Calculated properties

1. AlN, Si(Al)–C(N) center, q = +1, S = 1/2, approximate Cs symmetry: HSE06 sum of Al atomic spin populations 0.12 electrons, sum of C atomic spin populations 0.61 electrons, sum of N atomic spin populations 0.27 electrons, sum of Si atomic spin populations 0.01 electrons
2. alpha-Al₂O₃, Ca(Al)–C(O) center, 0 charge state, S = 1/2, symmetry close to C1: PBEsol on HSE06 geometries (remark: this charge is never the stable one) sum of Al atomic spin populations 0.11 electrons, sum of C atomic spin populations 0.58 electrons, sum of Ca atomic spin populations 0.01 electrons, sum of O atomic spin populations 0.30 electrons